First-principles data

Q: What does a collision-limit estimate on r2SCAN-D4//PBE0-D3(BJ) with Lindemann falloff give for the gas-phase reaction CH2CCHCHCHCCH → CHCCHCHCHCCH + H (remark: not checked against measurements)?
A: The log10 of an upper bound on the rate constant in s⁻¹ (300 °C, in 100 Pa of N2) is -12.8.

Q: What does a collision-limit estimate on ωB97M(2)//PBE0-D3(BJ) with Lindemann falloff give for the gas-phase reaction Ru(Me-amd)2(CO)2 → Ru(Me-amd)(CO)2 + Me-amd (Me-amd: N,N'-dimethylacetamidinate) (remark: not checked against measurements)?
A: The log10 of an upper bound on the rate constant in s⁻¹ (300 °C, in 100 Pa of N2) is -9.2.